Calculated properties

Co3Ga2Ge2 (space group Immm), (100) surface, 9.7 Å film
functional: SG4
remark: doubtful: it includes the strain energy of another functional's geometry
surface energy: 1.50 J m-2

(010)-oriented Ti₂VSi₃ surface (space group Amm2), film 3.7 angstroms in thickness
functional: LDA
mean density of states in a window of roughly ±0.2 eV centred on E_F: 1.171 states/eV per atom
maximum local spin moment: 0.000 μB

HfTi₂C₂N (space group I4mm)
functional: SevenNet-l3i5 (machine-learned potential)
elastic modulus C44: 150.7 GPa
Poisson's ratio ν_H in the Hill approximation: 0.222
polycrystalline longitudinal sound velocity: 7.582 km/s
polycrystalline shear wave velocity: 4.532 km/s
Debye temperature (elastic): 672.2 K

(110)-oriented NbV₅W₄ surface (space group P4/mmm), film 4.3 angstroms in thickness
functional: GGA-PBEsol
mean density of states in a window of roughly ±0.2 eV centred on E_F: 1.563 states/eV per atom